First-principles data

Within r2SCAN meta-GGA, an O atom (bonded to 1 In, 1 Ga and 2 Zn at 1.88 to 2.39 Å) in amorphous InGaZnO4 (cooled at 270 K/ps) (defect-free, quenched sample 5) (remark: such values missed their lab check; a learned potential made the glass) is found to have a quadrupole coupling C_Q of ¹⁷O of -1.11 MHz and a field-gradient asymmetry η of 0.76.